When a (11-20)-oriented surface of Al2CS (No. 160) (3.4 Å film) is calculated with HSEsol, the electron affinity is 2.71 eV.